First-principles data

We ran DFT (PBEsol) on tetragonal ScFe4Ga4Al4 intermetallic in I4/mmm and found that its energy of formation is -0.40 eV per atom. When neutral antisite silicon on the iridium sublattice (Si_Ir) in tetragonal thorium iridium silicide (ThIrSi3) in I4mm (relative to the pure elements, supercell of 25 atoms) is calculated with DFT (PBEsol), the defect formation energy is 3.75 eV. We ran HSE06 hybrid DFT on trigonal HgZn2S2Se in P3m1 and found that its volume is 23.0 Å³ per atom. When a neutral Sb vacancy in Sr2LaSbO6 in P21/c (40-atom cell, from the pure elements) is calculated with optB88-vdW (remark: doubtful: it includes the strain energy of another functional's geometry), the defect formation energy is 11.24 eV. When a neutral iron vacancy (V_Fe) in tetragonal FePdNi intermetallic in I4mm (27-atom simulation cell) is calculated with PBEsol+DMFT, the largest lasting moment of a d shell in the paramagnet is 2.764 μB and the largest instantaneous moment of a d shell is 2.914 μB. When a neutral scandium vacancy (V_Sc) in trigonal barium scandium tantalum oxide (Ba3Sc2TaO9) in P-3m1 (30-atom simulation cell) is calculated with MS-PBEl, the density of states within about 0.4 eV of the Fermi level is 0.851 states/eV per atom. When a neutral interstitial nitrogen atom (N_i) in orthorhombic TaWMo2 intermetallic in Imm2 (36-atom simulation cell) is calculated with r2SCAN meta-GGA, the largest shift of a host atom is 0.316 Å. We ran DFT (PBEsol) on the (11-20) surface plane of hexagonal lanthanum zinc silicide (LaZnSi) in P63/mmc (4.2 Å thick film) and found that its surface energy is 1.35 J/m². When rhombohedral cobalt osmium fluoride (CoOsF6) in R-3 is calculated with r2SCAN+rVV10, the volume is 12.1 Å³ per atom. When a neutral interstitial nitrogen atom (N_i) in tetragonal Ba3Pd4Au4 intermetallic in I-42m (relative to the pure elements, supercell of 33 atoms) is calculated with rev-vdW-DF2 (remark: doubtful: it includes the strain energy of another functional's geometry), the defect formation energy is 1.27 eV. When a titanium atom occupying a vanadium lattice site (Ti_V) (next to 8 V) in cubic V7Co intermetallic in Im-3m (substituted fraction x = 1/28) is calculated with PET-OMat-S (machine-learned potential), the substitution energy is 0.43 eV. We ran r2SCAN meta-GGA on rhombohedral Nb2Cr3Mo intermetallic in R-3m and found that its density of states within about 0.4 eV of the Fermi level is 1.050 states/eV per atom and its energy of mixing from NbCr2 and NbMo2 in the Fd-3m structure is 24.72 meV/atom.